Calculated properties

With ωB97X-D3(BJ), we obtain for the product complex of the gas-phase abstraction WCl5 + GeH3 → WCl4 + GeH3Cl (triplet) a r_W–Cl (bond cleaved in the reaction) of 2.62 angstrom, a Mayer bond index of the W-Cl bond that the reaction cleaves of 0.36, a distance between the Ge and Cl atoms that become bonded in the reaction of 2.21 angstrom and a Ge-Cl Mayer bond order (bond formed by the reaction) of 0.82.
With ωB97X-D3(BJ), we obtain for the [WCl$_{5}$···SiH$_{3}$OH]‡ transition state on the gas-phase pathway to W(OSiH$_{3}$)Cl$_{4}$ + HCl (doublet path; second reactant: a molecular model of a lone silanol, in its smallest model; surface modeled: silica) a bond-breaking W···Cl distance of 2.59 angstrom, a Mayer bond order of the breaking W–Cl bond of 0.51, a bond-breaking H···O distance of 1.30 angstrom, a Mayer bond order of the breaking H–O bond of 0.31, a length of the forming W–O bond of 1.98 angstrom and a MBO of the forming W–O bond of 0.75.